Calculated properties

formula, symmetry, case, theory, remark, result
Hf2Ni2Au, P4/mbm, "(1 0 0) face, film 10.4 angstroms in thickness", GGA-PBEsol, -, density of electronic states g(E) within roughly 0.2 eV on either side of the Fermi level 0.616 states/eV per atom
Sr2AlGeAs, P-1, "neutral vacant Al site (Va_Al), pure-element reservoirs, 30-atom supercell", HSE, doubtful: it includes the strain energy of another functional's geometry, E_f 1.37 eV
silver aluminum ditelluride, -, "(010) film, ~9 Å thick ({110} of the parent cubic lattice)", GGA-PBEsol, -, ionization potential 4.82 eV
Sc2Pd, Fd-3m, "Lu substituting for Sc (Lu_Sc) (14-fold site), 1-in-16 replacement", GGA-PBEsol, -, substitution energy E_sub 0.03 eV
CoTeBr, Cm, "neutral Te vacancy, 36-atom cell", r²SCAN, doubtful, net μ_spin per cell 4 Bohr magnetons; largest atomic spin magnetic moment 1.689 Bohr magnetons
aluminium arsenide, P42/mnm, -, r²SCAN, -, a-axis lattice constant 6.893 Å; length of lattice vector c 4.032 Å
Cu4ZnCdGe2Se8, Amm2, -, GGA-PBEsol, -, volume 22.0 Å³ per atom
RhSbS3, P21/m, "sheet, 2-layer", DFT-LDA, -, electron affinity 4.98 eV